At the DFT-r2SCAN level, L12 ZrIr3 (Pm-3m) shows a current spin polarization P (majority minus minority) of 0.00 %, a minimum plasma frequency over all directions of 6.13 eV, a free-carrier plasma frequency along the direction where it is highest of 6.13 eV, a resistivity scaling figure of merit ρ_0 × λ of 8.4 10⁻¹⁶ Ω m², a ρ_0λ along the optimal transport axis of 8.4 10⁻¹⁶ Ω m² and a product of bulk resistivity and mean free path along the least favourable axis of 8.4 10⁻¹⁶ Ω m².
At the DFT-r2SCAN level, Hf11ZrNi12 (Imm2) shows a current spin polarization P (majority minus minority) of 0.00 %, a minimum plasma frequency over all directions of 3.12 eV, a free-carrier plasma frequency along the direction where it is highest of 4.09 eV, a resistivity scaling figure of merit ρ_0 × λ of 16.0 10⁻¹⁶ Ω m², a ρ_0λ along the optimal transport axis of 12.5 10⁻¹⁶ Ω m² and a product of bulk resistivity and mean free path along the least favourable axis of 20.7 10⁻¹⁶ Ω m².
At the DFT-r2SCAN level, Hf3ZrNi4 (Imm2) shows a current spin polarization P (majority minus minority) of 0.00 %, a minimum plasma frequency over all directions of 3.04 eV, a free-carrier plasma frequency along the direction where it is highest of 4.22 eV, a resistivity scaling figure of merit ρ_0 × λ of 16.0 10⁻¹⁶ Ω m², a ρ_0λ along the optimal transport axis of 12.0 10⁻¹⁶ Ω m² and a product of bulk resistivity and mean free path along the least favourable axis of 22.4 10⁻¹⁶ Ω m².
According to DFT-r2SCAN, cubic Laves phase ThIr2 has a current spin polarization P (majority minus minority) of 0.00 %, a minimum plasma frequency over all directions of 4.13 eV, a free-carrier plasma frequency along the direction where it is highest of 4.13 eV, a resistivity scaling figure of merit ρ_0 × λ of 10.4 10⁻¹⁶ Ω m², a ρ_0λ along the optimal transport axis of 10.4 10⁻¹⁶ Ω m² and a product of bulk resistivity and mean free path along the least favourable axis of 10.4 10⁻¹⁶ Ω m².
At the DFT-r2SCAN level, Heusler Co2TaGa shows a current spin polarization P (majority minus minority) of 100 %, a minimum plasma frequency over all directions of 3.27 eV, a free-carrier plasma frequency along the direction where it is highest of 3.27 eV, a resistivity scaling figure of merit ρ_0 × λ of 25.1 10⁻¹⁶ Ω m², a ρ_0λ along the optimal transport axis of 25.1 10⁻¹⁶ Ω m² and a product of bulk resistivity and mean free path along the least favourable axis of 25.1 10⁻¹⁶ Ω m².
At the DFT-r2SCAN level, CoCu3Al4 (P4/mmm) shows a current spin polarization P (majority minus minority) of 0.00 %, a minimum plasma frequency over all directions of 3.06 eV, a free-carrier plasma frequency along the direction where it is highest of 5.90 eV, a resistivity scaling figure of merit ρ_0 × λ of 17.4 10⁻¹⁶ Ω m², a ρ_0λ along the optimal transport axis of 13.7 10⁻¹⁶ Ω m² and a product of bulk resistivity and mean free path along the least favourable axis of 38.1 10⁻¹⁶ Ω m².
At the DFT-r2SCAN level, LaNi2Pt3 (P6/mmm) shows a current spin polarization P (majority minus minority) of 0.00 %, a minimum plasma frequency over all directions of 3.68 eV, a free-carrier plasma frequency along the direction where it is highest of 3.85 eV, a resistivity scaling figure of merit ρ_0 × λ of 13.7 10⁻¹⁶ Ω m², a ρ_0λ along the optimal transport axis of 12.2 10⁻¹⁶ Ω m² and a product of bulk resistivity and mean free path along the least favourable axis of 14.6 10⁻¹⁶ Ω m².
According to DFT-r2SCAN, TaFeIr2Al2 (P-3m1) has a current spin polarization P (majority minus minority) of 0.00 %, a minimum plasma frequency over all directions of 2.85 eV, a free-carrier plasma frequency along the direction where it is highest of 3.02 eV, a resistivity scaling figure of merit ρ_0 × λ of 20.5 10⁻¹⁶ Ω m², a ρ_0λ along the optimal transport axis of 19.8 10⁻¹⁶ Ω m² and a product of bulk resistivity and mean free path along the least favourable axis of 22.2 10⁻¹⁶ Ω m².
At the DFT-r2SCAN level, ThRh (Cmcm) shows a current spin polarization P (majority minus minority) of 0.00 %, a minimum plasma frequency over all directions of 4.49 eV, a free-carrier plasma frequency along the direction where it is highest of 6.16 eV, a resistivity scaling figure of merit ρ_0 × λ of 11.6 10⁻¹⁶ Ω m², a ρ_0λ along the optimal transport axis of 9.1 10⁻¹⁶ Ω m² and a product of bulk resistivity and mean free path along the least favourable axis of 16.7 10⁻¹⁶ Ω m².
At the DFT-r2SCAN level, Fe5Al6 (Immm) shows a current spin polarization P (majority minus minority) of 0.00 %, a minimum plasma frequency over all directions of 1.61 eV, a free-carrier plasma frequency along the direction where it is highest of 2.84 eV, a resistivity scaling figure of merit ρ_0 × λ of 29.5 10⁻¹⁶ Ω m², a ρ_0λ along the optimal transport axis of 18.4 10⁻¹⁶ Ω m² and a product of bulk resistivity and mean free path along the least favourable axis of 53.3 10⁻¹⁶ Ω m².
According to DFT-r2SCAN, Ti3TaNi12 (P-6m2) has a current spin polarization P (majority minus minority) of 0.00 %, a minimum plasma frequency over all directions of 1.81 eV, a free-carrier plasma frequency along the direction where it is highest of 2.64 eV, a resistivity scaling figure of merit ρ_0 × λ of 34.4 10⁻¹⁶ Ω m², a ρ_0λ along the optimal transport axis of 21.1 10⁻¹⁶ Ω m² and a product of bulk resistivity and mean free path along the least favourable axis of 50.1 10⁻¹⁶ Ω m².
At the DFT-r2SCAN level, BaAl4 (Cmcm) shows a current spin polarization P (majority minus minority) of 0.00 %, a minimum plasma frequency over all directions of 1.90 eV, a free-carrier plasma frequency along the direction where it is highest of 3.29 eV, a resistivity scaling figure of merit ρ_0 × λ of 49.0 10⁻¹⁶ Ω m², a ρ_0λ along the optimal transport axis of 30.7 10⁻¹⁶ Ω m² and a product of bulk resistivity and mean free path along the least favourable axis of 70.3 10⁻¹⁶ Ω m².